Sc2GeSiO7 [Cm]; DFT-PBE; crystal density: 3.727 g/cm3; average nearest-neighbor distance ⟨d_NN⟩: 1.762 angstrom; a-axis lattice constant: 6.552 angstrom; unit-cell parameter b: 8.685 angstrom; lattice parameter c: 4.859 angstrom; β angle of the conventional unit cell: 102.8 degrees
Ga3AlAs2Bi2 [P3m1], in the unit cell of Ga3AlAs2Sb2; DFT-PBE; average nearest-neighbor distance ⟨d_NN⟩: 2.530 angstrom; avg. NN distance at the Bi site (4 neighbors): 2.679 angstrom
Re3S4Cl [P-1], -1.5% biaxial strain parallel to (001); PBE0@PBE; calculated direct band gap: 2.542 eV
TaNiSi2 [Pmn2_1]; DFT-PBE; density of electronic states g(E) within roughly 0.2 eV on either side of the Fermi level: 0.525 states/eV per atom